Simulation summary

formula, symmetry, case, theory, remark, result
monoclinic ZrO2, P21/c, "Mg on Zr's site next to N on O's site, charge +2, spin 1/2, on the O site with 3 Zr at a mean 2.09 Å, about C1 symmetry, nucleus: O with 1 N at 1.31 Å and 2 Zr at 2.17 to 2.47 Å, 1.31 Å from the atom with the most spin", DD-PBE0 on HSE06 geometries, -, ¹⁷O isotropic hyperfine coupling constant -19.0 MHz; anisotropic part b of the ¹⁷O hyperfine interaction (A∥ = a_iso + 2b) -37.7 MHz; ¹⁷O NQCC -11.4 MHz; net spin within the atom's Voronoi cell 0.213 electrons
"Mg+Ge co-substituted GaN in the zinc blende structure (cation site fractions: Mg 25%, Ge 25%)", -, "stress-free, one quasi-random Ga24Mg12Ge12N48 cell", r2SCAN+rVV10, not checked against measurements, energy referenced to the wurtzite polymorph 24.1 meV per formula unit
a-In–Ga–Zn–O with cation ratio In:Ga:Zn = 3:2:1, -, "O atom (bonded to 4 In; 3.26 Å from the defect) at interstitial H (charge -1; as a hydroxyl; nearest metals In at 2.6 Å, Ga at 2.6 Å, In at 2.6 Å, In at 2.6 Å and Ga at 2.9 Å)", LAK on r2SCAN geometries, "such values missed their lab check; a learned potential made the glass; it may ionize in a larger cell; metals trap two of the electrons, and in HSE06 such forms are almost never as stable as charge +1", ¹⁷O QCC (C_Q) -1.43 MHz
NiSi (nickel silicide), Pnma, "MnP-type structure, axes b < a < c, in uniaxial strain normal to (001), lateral lattice held", r2SCAN meta-GGA, -, minimum eigenvalue of the acoustic tensor at 6% tensile strain 28.8 GPa; minimum eigenvalue of the acoustic tensor at 9% tensile strain 23.8 GPa
"SiH2(NEt2)2 adsorbed on chlorinated rutile TiO2(110), with 2.6 terminal Cl and 2.6 bridging Cl per nm²", -, "coverage 0.44 per nm², intact", HSE06-D3//r2SCAN+rVV10, "not checked against measurements; the gap nearly closes, so it's sensitive to the cell and method; depends on the slab's thickness; at best metastable, as a reacted form is lower in r2SCAN+rVV10", E_ads (negative for stable adsorption) -1.40 eV
alpha-Al2O3, R-3c, "Si on Al's site next to interstitial H, net spin 1 μB at charge -1 and 0 μB at charge -2, in a metastable form at charge -2", HSE06 hybrid DFT, such values missed their lab check, "E(q = -1, R_eq of q = -2) − E(q = -1, R_eq of q = -1) 1.73 eV; Huang-Rhys parameter for charge state -1, from the relaxed geometry of charge state -2 24; effective phonon energy at charge -1, -1/-2 configuration coordinate 67 meV; E(q = -2, R_eq of q = -1) − E(q = -2, R_eq of q = -2) 1.69 eV; Huang-Rhys parameter for charge state -2, from the relaxed geometry of charge state -1 24; effective phonon energy at charge -2, -1/-2 configuration coordinate 65 meV"
bilayer of WSiGeN4 (N-Ge-N-W-N-Si-N from the bottom) on WSi2N4 in AbBcBbA AbBcBbA stacking, -, "sites lettered from the bottom, anions in capitals, strained to a common lattice", HSE06-D3(BJ) on r2SCAN+rVV10 geometries, "not checked against measurements; sensitive to the layer spacing, which this method didn't relax", energy referenced to the AbBcBbA BcCaCcB stacking configuration 98.68 meV per unit cell
HfZrO4, P21, "Br on O's site, an ordered alloy, on the 2a site with 2 Zr + 1 Hf + 1 O neighbours at a mean 2.21 Å", HSE06 hybrid DFT, the carriers may be the host's own; this method missed its lab check on levels, full width at half maximum of the emission band at room temperature for hole capture at charge 0 0.58 eV
"(0001) face of wurtzite-structure ZnO after hydroxylation, carrying 5.6 OH bridges per nm²", -, "surface Zn atom (bonded to 3 O, and to Cl of the adsorbate; 1.3 Å below the adsorbate-free surface's top heavy atom) beside reacted SiHCl3 (split into Cl2HSi (on O) and Cl (on Zn)), coverage 0.92 per nm²", HSE06 ΔSCF on r2SCAN+rVV10 geometries, "its lab check passed, but had no case like this; the slab has an unscreened polarization field; the slab's own field lowers the top's lines by roughly 0.2 eV against the substrate's; other products may be lower", XPS chemical shift of Zn 2p3/2 from the substrate component 0.08 eV
the aqueous cleavage of the Si-Ge bond of Si(OH)3-GeH3 (a cluster model of SiGe) by HF2⁻ with NH4⁺, -, "3 further explicit waters, etchant at 1 mol/L, its parts already together, associative path", ωB97M-V/C-PCM//B3LYP-D4, this method missed its lab check, "relative Gibbs energy of the post-reaction complex (25 °C, separated reactants as zero) -85.3 kJ/mol"
S/Cu(111) at a coverage of 6.1 atoms/nm², -, "recoil ejection of S from the surface, kick along the outward normal to the S atom, which has 3 S-Cu bonds to the surface and is outermost, 0.66 nm² cell at 0 K", r2SCAN+rVV10 on r2SCAN geometries, the same calculation in r2SCAN missed its lab check on differences between elements' cohesive energies, vertical dissociation energy for removing a neutral sulfur atom at fixed geometry 4.54 eV
CH₃CH₂I* → CH₃CHI* + H* on Mo(110) already carrying 2.9 × 10¹⁴ (CH₃)₃CN/cm², -, 1.75 nm² cell, r2SCAN+rVV10//rev-vdW-DF2, not checked against measurements, "surface reaction energy ΔE, each adsorbate in its own cell 1.42 eV"
transition state for diffusion of F into the Si-terminated C49-TiSi2(021) surface, -, "axes a < c < b, the most weakly bound atom of an adsorbed layer of 4.9 F atoms/nm² (4 per cell), with the others left on the surface, between its most stable site on the surface and that up to 2.37 Å deep", rev-vdW-DF2, the real surface would probably be partly covered by its own adatoms; the saddle leads to a state with a displaced host atom, partial charge on F from Bader analysis -0.98 e
4H-SiC, -, "complex of the C self-interstitial and Ti incorporated on the Si sublattice (Cᵢ–Ti_{Si}), in its lowest form at each charge", r2SCAN meta-GGA, not checked against measurements, lowest principal value of the force dipole tensor at defect charge q = 0 (positive when it dilates the crystal) 8.4 eV; second-largest principal component of the elastic dipole tensor for charge state 0 (positive if the defect expands the lattice) 20.1 eV; maximum eigenvalue of the elastic dipole tensor P_ij for q = 0 (positive = expansive) 37.4 eV
zircon (ZrSiO₄), -, Nb incorporated on the Zr sublattice (NbZr), r2SCAN with HSE06 band edges, this method missed its lab check on levels, "zero-phonon energy for hole capture at a centre of charge 0 3.98 eV; relaxation energy for hole capture in charge state 0 0.77 eV; ⟨ħω⟩ (h⁺ capture, initial q = 0) 95 meV; lower-bound Huang-Rhys factor for capture of a hole by the defect with charge 0 8.1; crossing-point barrier for nonradiative multiphonon hole capture by the center in charge state 0 3.34 eV; full width at half maximum of the emission band at room temperature for hole capture at charge 0 0.66 eV"
"S-doped layered hexagonal Zn₀.₆₇Mg₀.₃₃O, held flat, with S on 4.17% of anion sites", -, "stress-free, one quasi-random Zn32Mg16O46S2 cell", DFT-LDA, not checked against measurements, energy referenced to the wurtzite polymorph 74.6 meV per formula unit